Simulation summary

## Ca3Si4 (P63/m)
r²SCAN results
in-plane electron effective mass m*ab: 1.9 mₑ
electron effective mass along [001]: 4.2 mₑ

## Ti₃NbAl₂C₂ (P3m1)
r²SCAN results
ε2^inter(0.5 eV): 38
ε2^inter(0.75 eV): 34
ε2^inter(1 eV): 31
ε2^inter(1.25 eV): 25
ε2^inter(1.5 eV): 20
ε2^inter(2 eV): 15